With GGA-PBEsol, we obtain for Ba3Sn2(1 0 0) [P4_32_12] (6.5 Å slab) a work function Φ of 2.47 eV.

Calculations on Hf2TaC2N(11-20) [P3m1] (6.4 Å slab) with HSE06 yield a work function Φ of 3.45 eV.